DFT results

- Zr6Ir7Al16 (Fm-3m, no. 225): r²SCAN shear modulus 96.4 GPa, Young's modulus 243 GPa, Poisson ratio 0.26, density 8.32 g/cm³, hydrostatic bulk modulus 170 GPa, universal anisotropy index 0.20
- Fe2ScSnO6 (P1): r2SCAN+U shear modulus 76.0 GPa, Young's modulus 201 GPa, Poisson ratio 0.32, density 5.47 g/cm³, hydrostatic bulk modulus 185 GPa, universal anisotropy index 0.12
- Ti6CN2 (P42/mnm): r²SCAN shear modulus 131 GPa, Young's modulus 324 GPa, Poisson ratio 0.24, density 4.82 g/cm³, hydrostatic bulk modulus 209 GPa, universal anisotropy index 0.31
- DyPt4In (F-43m, no. 216): r²SCAN shear modulus 60.0 GPa, Young's modulus 162 GPa, Poisson ratio 0.35, density 16.1 g/cm³, hydrostatic bulk modulus 181 GPa, universal anisotropy index 0.53
- Ti5CuSb3 (P63/mcm, no. 193): r²SCAN shear modulus 76.1 GPa, Young's modulus 191 GPa, Poisson ratio 0.25, density 7.05 g/cm³, hydrostatic bulk modulus 129 GPa, universal anisotropy index 0.13
- TiCoZn2 (Pmmn, no. 59): r²SCAN shear modulus 53.1 GPa, Young's modulus 140 GPa, Poisson ratio 0.32, density 7.41 g/cm³, hydrostatic bulk modulus 129 GPa, universal anisotropy index 0.89
- Ca2Cu2Sn (C2/c, no. 15): r²SCAN shear modulus 28.8 GPa, Young's modulus 73.8 GPa, Poisson ratio 0.28, density 4.95 g/cm³, hydrostatic bulk modulus 55.9 GPa, universal anisotropy index 0.30
- In2O(AsO4) (P-1, no. 2): r²SCAN shear modulus 46.3 GPa, Young's modulus 119 GPa, Poisson ratio 0.28, density 6.01 g/cm³, hydrostatic bulk modulus 87.7 GPa, universal anisotropy index 0.61
- La3Hf (I4/mmm, no. 139): r²SCAN shear modulus 21.3 GPa, Young's modulus 53.6 GPa, Poisson ratio 0.26, density 7.78 g/cm³, hydrostatic bulk modulus 36.3 GPa, universal anisotropy index 0.59
- Sr4PdZn3 (Pmm2, no. 25): r²SCAN shear modulus 12.8 GPa, Young's modulus 33.3 GPa, Poisson ratio 0.30, density 4.47 g/cm³, hydrostatic bulk modulus 27.9 GPa, universal anisotropy index 1.0
- Ba4Mn3O7(BO3) (Amm2, no. 38): r2SCAN+U shear modulus 59.5 GPa, Young's modulus 153 GPa, Poisson ratio 0.28, density 5.82 g/cm³, hydrostatic bulk modulus 116 GPa, universal anisotropy index 0.10
- melilite-type La2Be2GeO7: r²SCAN shear modulus 75.5 GPa, Young's modulus 194 GPa, Poisson ratio 0.29, density 5.45 g/cm³, hydrostatic bulk modulus 151 GPa, universal anisotropy index 0.04
- W2Ir3B5 (Imm2): r²SCAN shear modulus 197 GPa, Young's modulus 492 GPa, Poisson ratio 0.25, density 15.6 g/cm³, hydrostatic bulk modulus 322 GPa, universal anisotropy index 0.12
- K2MnS2 (Ibam, no. 72): r2SCAN+rVV10 shear modulus 12.3 GPa, Young's modulus 32.5 GPa, Poisson ratio 0.32, density 2.51 g/cm³, hydrostatic bulk modulus 30.4 GPa, universal anisotropy index 1.0
- VWAsP (Pmn21, no. 31): r²SCAN shear modulus 107 GPa, Young's modulus 262 GPa, Poisson ratio 0.22, density 9.43 g/cm³, hydrostatic bulk modulus 155 GPa, universal anisotropy index 0.63
- HfVCo (Amm2): r²SCAN shear modulus 56.3 GPa, Young's modulus 151 GPa, Poisson ratio 0.34, density 10.8 g/cm³, hydrostatic bulk modulus 160 GPa, universal anisotropy index 0.24
- Ca2Ga (P-62m): r²SCAN shear modulus 17.1 GPa, Young's modulus 43.4 GPa, Poisson ratio 0.27, density 2.78 g/cm³, hydrostatic bulk modulus 31.4 GPa, universal anisotropy index 1.0
- Tl2Al2Sb2O7 (P-3m1, no. 164): r²SCAN shear modulus 21.8 GPa, Young's modulus 57.3 GPa, Poisson ratio 0.31, density 5.82 g/cm³, hydrostatic bulk modulus 41.9 GPa, universal anisotropy index 3.5
- NiSeO4 (Pmn21): r2SCAN+U shear modulus 50.3 GPa, Young's modulus 127 GPa, Poisson ratio 0.26, density 4.89 g/cm³, hydrostatic bulk modulus 87.9 GPa, universal anisotropy index 0.03 [experiment: NiSeO4 (NiSO4 type, Cmcm): density = 4.808 g/cm³ (298 K, X-ray density, X-ray powder diffraction)]
- InSnS3 (P-31m, no. 162): r2SCAN+rVV10 shear modulus 10.9 GPa, Young's modulus 29.3 GPa, Poisson ratio 0.35, density 4.46 g/cm³, hydrostatic bulk modulus 24.7 GPa, universal anisotropy index 53
- Rb2ZrAs2S6 (P-3, no. 147): r2SCAN+rVV10 shear modulus 17.8 GPa, Young's modulus 45.7 GPa, Poisson ratio 0.28, density 3.40 g/cm³, hydrostatic bulk modulus 32.5 GPa, universal anisotropy index 0.80
- Hf3Si (I4/mmm, no. 139): r²SCAN shear modulus 51.5 GPa, Young's modulus 136 GPa, Poisson ratio 0.32, density 12 g/cm³, hydrostatic bulk modulus 123 GPa, universal anisotropy index 7.7
- HfTi3Sn2C2 (P3m1, no. 156): r²SCAN shear modulus 96.9 GPa, Young's modulus 238 GPa, Poisson ratio 0.23, density 7.81 g/cm³, hydrostatic bulk modulus 144 GPa, universal anisotropy index 0.01
- Hf5Ga2C3 (R-3m, no. 166): r²SCAN shear modulus 122 GPa, Young's modulus 292 GPa, Poisson ratio 0.20, density 11.4 g/cm³, hydrostatic bulk modulus 161 GPa, universal anisotropy index 0.04